DFT results

Compound  Space group  Functional  Result
Bi3 Pt1  P21/m  r2SCAN+rVV10  mean Bader charge (Pt) -0.91 e; mean Bader charge (Bi) 0.30 e
La2 Pd5 Zn12  R-3m  DFT-r2SCAN  mean Bader charge (La) 1.50 e; mean Bader charge (Pd) -0.60 e; mean Bader charge (Zn) 0.00 e
Au3 Ca4 Sn1  Pmm2  DFT-r2SCAN  mean Bader charge (Ca) 1.39 e; mean Bader charge (Au) -1.42 e; mean Bader charge (Sn) -1.29 e
Mg1 Sn2 Sr1  Pnma  DFT-r2SCAN  mean Bader charge (Sr) 1.38 e; mean Bader charge (Mg) 1.42 e; mean Bader charge (Sn) -1.40 e
Co1 Ir1 Nb1 Zn1  F-43m  DFT-r2SCAN  mean Bader charge (Nb) 1.37 e; mean Bader charge (Co) -0.12 e; mean Bader charge (Ir) -1.53 e; mean Bader charge (Zn) 0.28 e
Y2Co2SnSiC  Cm  DFT-r2SCAN  mean Bader charge (Y) 1.70 e; mean Bader charge (Co) -0.29 e; mean Bader charge (Sn) -0.76 e; mean Bader charge (Si) -0.67 e; mean Bader charge (C) -1.39 e
ordered Rb0.5Na1.5CuP  Pm  DFT-r2SCAN  mean Bader charge (Rb) 0.68 e; mean Bader charge (Na) 0.82 e; mean Bader charge (Cu) -0.10 e; mean Bader charge (P) -1.46 e
C16H24B2P2  P-1  r2SCAN+rVV10  mean Bader charge (C) -0.26 e; mean Bader charge (H) -0.11 e; mean Bader charge (B) 1.72 e; mean Bader charge (P) 1.66 e
ScFeGe3  Pbcm  DFT-r2SCAN  mean Bader charge (Sc) 1.52 e; mean Bader charge (Fe) 0.13 e; mean Bader charge (Ge) -0.55 e
Al3 Ni12 Ti1  P4/mmm  DFT-r2SCAN  mean Bader charge (Ti) 1.45 e; mean Bader charge (Ni) -0.63 e; mean Bader charge (Al) 2.04 e
RbAuSe2S  C2/c  r2SCAN+rVV10  mean Bader charge (Rb) 0.84 e; mean Bader charge (Au) -0.08 e; mean Bader charge (Se) -0.18 e; mean Bader charge (S) -0.40 e
titanium trisulphide  Cmcm  r2SCAN+rVV10  mean Bader charge (Ti) 1.79 e; mean Bader charge (S) -0.60 e
Ag2 Au4 Sb1  I4/mmm  DFT-r2SCAN  mean Bader charge (Ag) 0.23 e; mean Bader charge (Au) -0.28 e; mean Bader charge (Sb) 0.65 e
Sr3Au4Sn2  C2/m  DFT-r2SCAN  mean Bader charge (Sr) 1.43 e; mean Bader charge (Au) -1.05 e; mean Bader charge (Sn) -0.03 e
Ta4MoIr5  P4/mmm  DFT-r2SCAN  mean Bader charge (Ta) 1.28 e; mean Bader charge (Mo) 0.90 e; mean Bader charge (Ir) -1.20 e
ordered Sr0.5Ca0.5TiGeO5  P21  DFT-r2SCAN  mean Bader charge (Sr) 1.65 e; mean Bader charge (Ca) 1.65 e; mean Bader charge (Ti) 2.38 e; mean Bader charge (Ge) 2.45 e; mean Bader charge (O) -1.30 e
double perovskite Sr2ErMoO6  -  r2SCAN+U  mean Bader charge (Sr) 1.62 e; mean Bader charge (Er) 2.15 e; mean Bader charge (Mo) 2.67 e; mean Bader charge (O) -1.34 e
SrAuIn2  Cmcm  DFT-r2SCAN  mean Bader charge (Sr) 1.37 e; mean Bader charge (Au) -1.30 e; mean Bader charge (In) -0.03 e
Ge3 Ir4 Sr2 Ta1  P-4m2  DFT-r2SCAN  mean Bader charge (Sr) 1.39 e; mean Bader charge (Ta) 1.36 e; mean Bader charge (Ir) -1.18 e; mean Bader charge (Ge) 0.19 e
Te2 Y1 Zn1  Amm2  r2SCAN+rVV10  mean Bader charge (Y) 1.75 e; mean Bader charge (Zn) 0.24 e; mean Bader charge (Te) -0.99 e
Cl6 Hg1 Rb1 Y1  P-31c  r2SCAN+rVV10  mean Bader charge (Rb) 0.89 e; mean Bader charge (Y) 2.19 e; mean Bader charge (Hg) 0.98 e; mean Bader charge (Cl) -0.68 e
lanthanum diselenide  P4bm  r2SCAN+rVV10  mean Bader charge (La) 1.83 e; mean Bader charge (Se) -0.92 e
Ac1 K1 S2  R-3m  r2SCAN+rVV10  mean Bader charge (K) 0.81 e; mean Bader charge (Ac) 2.06 e; mean Bader charge (S) -1.44 e
ordered PbZr0.8Ti0.2O3  P1  DFT-r2SCAN  mean Bader charge (Pb) 1.39 e; mean Bader charge (Zr) 2.65 e; mean Bader charge (Ti) 2.34 e; mean Bader charge (O) -1.33 e
La1 N4 Zn1 Zr2  Cmcm  DFT-r2SCAN  mean Bader charge (La) 1.85 e; mean Bader charge (Zn) 0.93 e; mean Bader charge (Zr) 2.16 e; mean Bader charge (N) -1.78 e
hexagonal Nb5Ge3  -  DFT-r2SCAN  mean Bader charge (Nb) 0.78 e; mean Bader charge (Ge) -1.30 e
Ir1 La4 S3  I4/mmm  r2SCAN+rVV10  mean Bader charge (La) 1.59 e; mean Bader charge (Ir) -1.96 e; mean Bader charge (S) -1.47 e
At2 Ba1  P-62m  r2SCAN+rVV10  mean Bader charge (Ba) 1.47 e; mean Bader charge (At) -0.74 e
AuSnSe  Pnma  r2SCAN+rVV10  mean Bader charge (Au) -0.29 e; mean Bader charge (Sn) 0.95 e; mean Bader charge (Se) -0.65 e
Ge2 Pd8 Te1  C2/m  DFT-r2SCAN  mean Bader charge (Pd) -0.17 e; mean Bader charge (Ge) 0.53 e; mean Bader charge (Te) 0.27 e
Ce2UOs3  R-3m  DFT-r2SCAN  mean Bader charge (Ce) 1.27 e; mean Bader charge (U) 0.70 e; mean Bader charge (Os) -1.08 e
Fe1 Ga3 Ge2 Zr3  P-62m  DFT-r2SCAN  mean Bader charge (Zr) 1.40 e; mean Bader charge (Fe) -0.73 e; mean Bader charge (Ga) -0.19 e; mean Bader charge (Ge) -1.46 e